Simulation summary

Formula	Space group	System	Method	Remark	Formation enthalpy [eV/atom]	measured
Co4Ga3Sn	R-3m, no. 166	-	MACE-MPA-0 (machine-learned potential)	-	-0.17	-
TaCo3	I4/mmm, no. 139	-	DFT (PBEsol)	-	-0.22	-
Cu3AgCd2Si2Se4Te4	C2, no. 5	-	MACE-MPA-0 (machine-learned potential)	-	-0.28	-
Al3Cu3SeS5	P31m	-	DFT (PBEsol)	-	-0.72	-
Sc8AsP3Te4	R-3m, no. 166	-	MS0	doubtful: it includes the strain energy of another functional's geometry	-1.45	-
Na2ScFeO4	P2/m, no. 10	-	DFT (PBEsol)	-	-2.16	-
PbGe8C7	P3m1, no. 156	-	PET-MAD-S 1.6 (machine-learned potential)	doubtful: it includes the strain energy of another functional's geometry	0.87	-
Ti3S3Se2Te	P3m1	-	optPBE-vdW	doubtful: it includes the strain energy of another functional's geometry	-1.10	-
LiBiSi2O6	R3, no. 146	-	HSE06 hybrid DFT	-	-2.09	-
Ga2Al4As3N3	P3m1, no. 156	-	vdW-DF-C09	doubtful: it includes the strain energy of another functional's geometry	-0.56	-
ordered In0.8Ga0.2P0.4As0.6	Cm, no. 8	-	SCAN+rVV10	doubtful: it includes the strain energy of another functional's geometry	-0.30	-
Ga5InN6	Pmm2, no. 25	-	PET-OMat-S (machine-learned potential)	-	-0.40	-
Ti3Mo5	Im-3m, no. 229	-	SevenNet-l3i5 (machine-learned potential)	-	-0.23	-
aurous iodide (AuI)	Cmcm, no. 63	-	r2SCAN+D3(BJ)	-	-0.16	AuI (P42/ncm): formation enthalpy = 0.2 kcal/mol (298 K)
MgHfRh4Zn2	P4/mmm, no. 123	-	DFT-LDA	doubtful: it includes the strain energy of another functional's geometry	-0.66	-
Hg2Pt2Ga	P4/mbm	-	r2SCAN meta-GGA	doubtful	-0.17	-
Ga6TeSe2S3	P3m1, no. 156	-	PET-OMat-S+D3(BJ) (machine-learned potential)	-	-0.56	-
Sc4AgNi2Zn	R-3m, no. 166	-	DFT-LDA	doubtful: it includes the strain energy of another functional's geometry	-0.38	-
Pd4Te3SeCl8	Cm, no. 8	-	HSE06+D3(BJ)	doubtful: it includes the strain energy of another functional's geometry	-0.55	-
Mg3Y4Ga	P4/mmm	-	r2SCAN meta-GGA	-	-0.27	-
Sb2AsTe2	C2/m, no. 12	-	rev-vdW-DF2	-	-0.04	-
VPO5	P4/nmm	started as P4/n	DFT (PBEsol)	-	-2.31	VPO5 (phase not stated): formation enthalpy = -2.4556 eV/atom (298 K)
RuCuZn2	Pm-3m, no. 221	-	MACE-MPA-0 (machine-learned potential)	-	-0.01	-
Ni5B2	Cmmm, no. 65	FM spin arrangement	DFT-LDA	doubtful: it includes the strain energy of another functional's geometry	-0.14	-
BiAs7O12	P1, no. 1	-	SevenNet-0+D3(BJ) (machine-learned potential)	-	-1.22	-
Ru2Co2Ni3	Cmmm, no. 65	-	BEEF-vdW	doubtful: it includes the strain energy of another functional's geometry	0.17	-
Ir2PtMn	Pmmm, no. 47	-	HSE06 hybrid DFT	doubtful: it includes the strain energy of another functional's geometry	-0.07	-
Rb3OsSe4	I4/mmm	-	SCAN+rVV10	doubtful: it includes the strain energy of another functional's geometry	-0.56	-
CrGa	P21, no. 4	-	DFT (PBEsol)	doubtful: it relaxed to a cell whose proportions differ from the given one's by over 8%	0.04	-
TiW5	C2/m, no. 12	-	HSE06 hybrid DFT	-	-0.05	-
TiVFeCo	F-43m, no. 216	-	DFT (PBEsol)	-	-0.26	-
Y3Sc3Ga2N8	R3m, no. 160	-	r2SCAN meta-GGA	-	-1.52	-